Y–Ti co-doped polar o-phase ZrO2 (Pca2_1) with Y on 12.5% and Ti on 6.25% of cation sites, compensated by vacancies on 3.12% of O sites, 0 GPa, Zr26Y4Ti2O62 quasirandom supercell, single configuration, single domain, 1-axis on the long axis, 3-axis on the polarization vector as defined from cubic fluorite / DFT-HSE06 (remark: not checked against measurements; the polar phase is strongly distorted) / stiffness coefficient C11: 336 GPa / stiffness coefficient C22: 389 GPa / stiffness coefficient C33: 390 GPa / stiffness coefficient C23: 126 GPa / stiffness coefficient C13: 100 GPa / stiffness coefficient C12: 130 GPa
the gas-phase reaction SiH3F → SiH2 + HF / transition-state theory on ωB97M-V//PBE0-D3(BJ) (remark: not checked against measurements) / log10 of the first-order rate coefficient at the high-pressure limit, in s⁻¹, at 200 °C: -25.8 / log10 of the first-order rate coefficient at the high-pressure limit, in s⁻¹, at 300 °C: -18.8 / log10 of the first-order rate coefficient at the high-pressure limit, in s⁻¹, at 400 °C: -13.8
the reaction CH3NH2* → CH3NH* + H* on Si-terminated CoSi2(111) / rev-vdW-DF2 (remark: this method missed its lab check) / energy barrier for the surface reaction from the adsorbed initial state: 0.92 eV / transition-state energy referenced to the vapor-phase reactant: -0.24 eV
clean AlN (10-10), reaction In (adatom) + Al (top layer) → In (top layer) + Al (adatom) (an adatom's exchange into the top layer), A = 1.23 nm² per surface cell / ωB97M-V//r²SCAN+rVV10 (remark: not checked against measurements) / E_act: 3.11 eV / reverse activation barrier Ea(rev): 0.88 eV
isolated slab of 6 cation layers cleaved from bulk rutile TiO2 (P42/mnm) along the (101) plane, 2×1 supercell, 7 H2O adsorbed on each surface per 50 Å² cell / r²SCAN+rVV10 (remark: not checked against measurements; some molecules are loosely bound and turn easily; sensitive to the arrangement of H) / average bond length of OH bonded to 2 cations on the surface with the higher vacuum level: 2.00 Å / average Bader charge of OH bonded to 2 cations on the surface with the higher vacuum level: -0.61 e / mean Bader charge of H2O bound to no cations (at the face with the higher vacuum level): 0.01 e / average bond length of 1-fold cation-coordinated H2O at the termination with the higher vacuum level: 2.15 Å / avg. Bader charge of 1-fold cation-coordinated H2O on the slab face with higher E_vac: 0.02 e
gaseous WO2Et2, name: diethyldioxotungsten / B2GP-PLYP-D3(BJ)//ωB97X-D3(BJ) (remark: not checked against measurements; spin-contaminated) / first vertical ionization energy: 10.32 eV
surface reaction WO2F2_ads → WOF2_ads + O_ads on single-crystal W(110) / RPBE//rev-vdW-DF2 / energy barrier for the surface reaction from the adsorbed initial state: 0.12 eV / transition-state energy referenced to the vapor-phase reactant: -2.12 eV
gas-phase dissociation Zr(NH2)3(NMe2) → Zr(NH2)2(NMe2) + NH2 / r²SCAN-D4//ωB97X-D3(BJ) (remark: not checked against measurements) / BDE at 0 K: 3.99 eV
InGaZnO4 in the amorphous state, Ga atom (bonded to 4 O; 3.60 Å from the defect) at an O vacancy (charge +2; the missing O was bonded to 1 Ga and 2 Zn; nearest metals Zn at 2.3 Å, Zn at 3.0 Å, Ga at 3.4 Å, Zn at 3.5 Å and Ga at 3.6 Å) / HSE06 on r²SCAN geometries (remark: such values missed their lab check; a learned potential made the glass; includes a lasting rearrangement of the glass) / ⁷¹Ga quadrupole coupling constant (C_Q): 13.8 MHz
Lu,Ta-codoped polar orthorhombic Hf0.5Zr0.5O2 (Pca2₁) with 12.5% Lu and 12.5% Ta on the cation sites, stress-free, Hf12Zr12Lu4Ta4O64 SQS supercell, one configuration / r²SCAN+rVV10 (remark: not checked against measurements) / one third of the trace of the optical dielectric tensor: 4.92
TiSi2 (Fddd), free-standing 0.41 nm thick (010) film, with a the shortest axis and c the longest, 6 atomic layers, both faces Si-terminated and cut 0.72 Å above the next Ti layer / RPBE on rescaled r²SCAN geometries (remark: not checked against measurements; partly reconstructed from the ideal cut) / E − E_bulk per atom at 0 K: 0.661 eV/atom / surface excess energy based on nominal area at 0 K: 1.53 J m⁻²
a free-standing (100) film of 6 cation layers cut from antipolar orthorhombic (Pbca) ZrO2, indexed on a 10.1 × 5.3 × 5.1 Å cell, bare / one-shot HSE06 on r²SCAN+rVV10 orbitals and geometries (remark: not checked against measurements; the k-mesh can miss a band edge) / ionisation potential averaged over the two faces: 8.13 eV / Eea averaged over the two sides: 2.86 eV / calculated VBM–CBM gap (counting any surface states): 5.3 eV
aqueous-phase [Ga(NH2OH)2(H2O)4]3+, octahedral, singlet, ligand bound by 2 O on N, protonated at amine N ×2; ligand, in any protonation state: hydroxylamine / B3LYP-D4/C-PCM with no outer waters / O–H bond length for the most positively charged H: 0.974 Å / ZPE: 499.9 kJ/mol / coordination number of Ga: 6
α-cristobalite SiO2(101) with 4.9 single silanols per nm², etch step (*O)3Si(CF3) + HCl(g) → (*O)2SiCl(CF3) + *OH (HCl breaking the Si-O back bond), 1.63 nm² cell / transition-state theory on HSE06-D3(BJ)//r²SCAN+rVV10 (remark: r2SCAN+rVV10 missed its lab check on barriers) / common logarithm of the rate in s⁻¹ per empty site for crossing the barrier from the gas at 1 Torr and 25 °C: -20.1 / common logarithm of the rate in s⁻¹ per empty site for crossing the barrier from the gas at 1 Torr and 250 °C: -10.6 / common logarithm of the rate in s⁻¹ per empty site for crossing the barrier from the gas at 1 Torr and 600 °C: -5.5 / log10 of the rate constant in s⁻¹ for passage from the adsorbed state through the TS at 25 °C: -16.6 / log10 of the rate constant in s⁻¹ for passage from the adsorbed state through the TS at 250 °C: -4.5 / log10 of the rate constant in s⁻¹ for passage from the adsorbed state through the TS at 600 °C: 1.9
B20 RuSi, I_{Si} defect / DFT-r2SCAN / number of unpaired spins in charge state +3: 0.0 / number of unpaired spins in charge state +2: 1 / local magnetic moment on the I atom in charge state +2, within its PAW sphere: 0.01 μ_B
OH-terminated amorphous Al2O3 (7.2 OH nm⁻²), reaction [C6H5N]H* + HfCl4 → [C6H5N]HfCl3* + HCl at a full inhibitor layer of aniline (bound by aniline + OH* → C6H6N* + H2O; 4.5 per nm²), less one molecule per cell,, 1.11 nm² surface unit cell, gas-phase pressure of 10 Pa / transition-state theory on r²SCAN+rVV10 (remark: not checked against measurements; one patch of a glass that a learned potential made; the slab has a lower form; with estimated vibrations) / log10(ν / s⁻¹) of the reaction out of the adsorbed state at 250 °C: 13.1 / decadic logarithm of the rate coefficient in s⁻¹ for reaction out of the adsorbed state at 250 °C: -3.4